crystal  symmetry  functional  remark  net moment [μB per atom]
hexagonal YbAgGe  P-62m, No. 189  r2SCAN  the magnetic order is undecided  0.14
orthorhombic SbSBr  Pnma, No. 62  HSE06+D3  -  0.00
rhombohedral BaC2O2N2  R-3, No. 148  r2SCAN+rVV10  -  0.00
rhombohedral CuSi4P3  R3m, No. 160  HSE06  -  0.00
K2Li2SiSe4  P2/c  r2SCAN  -  0.00
tetragonal Li10Zn4O9  P42/nmc, No. 137  r2SCAN  -  0.00
tetragonal NiZn3  I4/mmm, No. 139  r2SCAN  -  0.00
trigonal YGaTeO6  P312, No. 149  HSE06  -  0.00